Calculated properties

[PBEsol] SnIn₅AuCo (space group No. 99), at 1.5 GPa: magnetic moment per atom = 0.1 μB per atom
[LDA] VBiS₄ (space group No. 187), +2.4% uniaxial strain along [11-20]: magnetic moment per atom = 0.1 μB per atom
[LDA] Al₂FeF₉ (space group No. 164), -1% biaxial strain in the (0001) plane: magnetic moment per atom = 0.4 μB per atom
[PBE] TaW2ReSe8 (space group Pmm2), -0.8% uniaxial strain along [001]: magnetic moment per atom = 0.0 μB per atom
[PW91] CoRhFe₂ (space group No. 65), +1.5% biaxial strain in the (100) plane: magnetic moment per atom = 2.1 μB per atom
[PBE] TiVP2 (space group Imm2), +2.4% biaxial strain in the (010) plane, other dimensions held: magnetic moment per atom = 0.1 μB per atom
[PBEsol] VMnNaF₆ (space group No. 102): magnetic moment per atom = 0.8 μB per atom
[SCAN] infinite-layer FeCaO₂ (space group No. 123): magnetic moment per atom = 0.9 μB per atom
[PBE] NiCoRu (space group No. 156), +1% biaxial strain in the (0001) plane: magnetic moment per atom = 0.6 μB per atom
[PBEsol] Ni₂Pt (space group No. 10): magnetic moment per atom = 0.5 μB per atom
[r2SCAN+rVV10] CoNaCs₂F₆ (space group No. 166), -0.5% biaxial strain in the (0001) plane: magnetic moment per atom = 0.4 μB per atom
[LDA] PdMn (space group No. 221) (remark: not the ground state): magnetic moment per atom = 2.2 μB per atom